First-principles data

crystal	case	functional	remark	energy of the heaped or upright form less the flat-lying form [eV]
W_3/ZnO(10$\bar{1}$0) (wurtzite, bare surface)	unreacted with the surface	PBEsol	the same calculation in r2SCAN+rVV10 missed its lab check; rests on an intact structure that is metastable against reacting with the surface	-0.14